Calculated properties

## In-Ga-Zn oxide (amorphous, 1:1:2 metal atomic ratio), O atom (bonded to 4 Zn; 3.65 Å from the defect) at an O vacancy (charge +2; the missing O was bonded to 4 Zn; nearest metals Zn at 1.9 Å, Zn at 2.2 Å, Zn at 2.4 Å, Zn at 2.7 Å and Zn at 2.9 Å)
LAK on r2SCAN geometries results
remark: such values missed their lab check; a learned potential made the glass
quadrupole coupling C_Q of ¹⁷O: 2.57 MHz

## In-Ga-Zn oxide (amorphous, 2:3:1 metal atomic ratio), O atom (bonded to 2 In and 1 Ga at 1.85 to 2.21 Å), defect-free, quenched sample 3
HSE06 on r2SCAN geometries results
remark: such values missed their lab check; a learned potential made the glass
quadrupole coupling C_Q of ¹⁷O: 5.00 MHz

## amorphous In-Zn oxide (In:Zn = 1:1), O atom (bonded to 1 In and 3 Zn; 3.60 Å from the defect) at interstitial H (charge +1; as a hydroxyl; nearest metals In at 2.6 Å, In at 2.7 Å, In at 2.8 Å, Zn at 3.0 Å and In at 3.1 Å)
HSE06 on r2SCAN geometries results
remark: such values missed their lab check; a learned potential made the glass
quadrupole coupling C_Q of ¹⁷O: 3.07 MHz

## In-Ga-Zn oxide (amorphous, 2:1:1 metal atomic ratio), O atom (of a hydroxyl; neighbours Ga at 1.88 Å (which has 4 O), Ga at 1.92 Å (5 O); H at 0.981 Å; 0.98 Å from the defect) at interstitial H (charge +1; as a hydroxyl; nearest metals Ga at 2.4 Å, Ga at 2.6 Å, Ga at 2.8 Å, In at 3.1 Å and Zn at 3.1 Å)
LAK on r2SCAN geometries results
remark: such values missed their lab check; a learned potential made the glass; the sign means little, as η is near 1
quadrupole coupling C_Q of ¹⁷O: 7.13 MHz
field-gradient asymmetry η: 0.94